First-principles data

According to r2SCAN-L, monoclinic Al3GaS4Se2 [Cm, #8] has a ΔH_f of -1.04 eV/atom.

At the DFT (PBEsol) level, a neutral Ba monovacancy in cubic Ba3Bi4O12 [Im-3, #204] (38-atom cell, from the pure elements) shows a formation energy of 7.97 eV.

According to r2SCAN meta-GGA, CaIn2Bi2 [P63/mmc] has a ΔH_f of -0.43 eV/atom.

According to HSE06 hybrid DFT, orthorhombic BaSrZn4AlSn3 [I2_12_12_1, #24] has a formation energy referenced to the P-4m2 phases of Ba2Zn4AlSn3 and Sr2Zn4AlSn3 of 2.702 meV/atom.

According to TM, a substitutional vanadium impurity at the Sn site (site 2 of 2) in trigonal HfNbSn2S8 [P3m1, #156] (1 in 6) (remark: doubtful: it includes the strain energy of another functional's geometry) has a substitution energy E_sub of -0.54 eV.

At the HSE06 hybrid DFT level, monoclinic Ba2SrAl2As4 [C2/m, #12] shows a theoretical E_gap of 0.80 eV.

According to DFT (PBEsol), trigonal RbNaPtC6N6 [P312, #149] has a static dielectric constant of 3.7.

At the MS-B86bl level, a substitutional I impurity at the Se site in hexagonal TaMo3S6Se2 [P-6m2, #187] (1 in 8) (remark: doubtful: it includes the strain energy of another functional's geometry) shows a substitution energy E_sub of 0.71 eV.

According to HISS, tetragonal In4PAs2Sb [P-42m, #111] has a theoretical largest E_g near the Fermi energy of 0.551 eV and a theoretical HOMO-LUMO gap of 0.551 eV.

At the HSE06 hybrid DFT level, a substitutional F impurity at the O site (site 1 of 7) in monoclinic ThTa2O7 [C2/m, #12] (1 in 28) shows a theoretical largest E_g near the Fermi energy of 4.184 eV and a theoretical HOMO-LUMO gap of 0.000 eV.

According to DFT (PBEsol), trigonal BeCdZnTe3 [P3m1, #156] has a θ_D from elastic constants of 215.7 K.

At the mTASK level, the (10-10) face of rhombohedral Mg5Y [R32, #155] (4.8 Å film) shows a density of states within about 0.2 eV of the Fermi energy of 0.623 states/eV per atom.

According to r2SCAN-L, trigonal Ta5CdS12 [P31m, #157] (middle pair) has a density of states within about 0.4 eV of the Fermi energy of 0.337 states/eV per atom.

At the r2SCAN+rVV10 level, a neutral Ag antisite on the Pd site (site 2 of 5) in tetragonal MnPd14Ag [P4/mmm, #123] (32-atom cell, from the pure elements) (remark: doubtful: it includes the strain energy of another functional's geometry) shows a formation energy of -0.22 eV.

At the DFT-LDA level, the (010) face of orthorhombic Sc3P [Pnma, #62] (4.1 Å film) shows a density of states within about 0.2 eV of the Fermi energy of 1.623 states/eV per atom.

At the r2SCAN meta-GGA level, the (010) face of monoclinic Ba2MgAl2As4 [C2/m, #12] (4.0 Å film) shows a mean nearest-neighbour distance of 2.557 Å, a vertical distance between the film's topmost and bottommost nuclei of 4.244 Å and a closest atom–atom distance of 2.323 Å.

According to optB88-vdW, Ru4Zn2GaGe [P4/mmm] has a density of states within about 0.4 eV of the Fermi energy of 0.999 states/eV per atom.

At the DFT (PBEsol) level, a substitutional Ru impurity at the Ir site in monoclinic CaIrO4 [P2_1/c, #14] (1 in 4) (remark: doubtful: two programs disagree under PBEsol) shows a substitution energy E_sub of -0.69 eV.

According to DFT-LDA, the (001) surface of Bi3GaO6 [P21/c] (8.1 Å film) (remark: doubtful: it includes the strain energy of another functional's geometry) has a surface energy γ of 1.00 J/m^2.

According to DFT (PBEsol), the (110) face of cubic LiZrRhSn [F-43m, #216] (4.5 Å film) has a surface energy γ of 1.65 J/m^2.

At the r2SCAN+rVV10 level, the (110) face of monoclinic Sr4RhAg2 [C2/m, #12] (13.2 Å film) (remark: doubtful: it includes the strain energy of another functional's geometry) shows a surface energy γ of 0.74 J/m^2.

According to r2SCAN meta-GGA, tetragonal IrIn2O6 [P4_2/mnm, #136] has a volume of 12.3 Å^3/atom.

At the HSE06 hybrid DFT level, cubic NbRhCuIn [F-43m, #216] shows a theoretical largest E_g near the Fermi energy of 0.339 eV and a theoretical HOMO-LUMO gap of 0.339 eV.

At the HSE06 hybrid DFT level, a substitutional Zr impurity at the Cu site in stannite CZTS (1 in 10) (remark: doubtful) shows a net μ_spin per cell of 0.250 Bohr magnetons and a maximum spin magnetic moment on a single atom of 0.029 Bohr magnetons.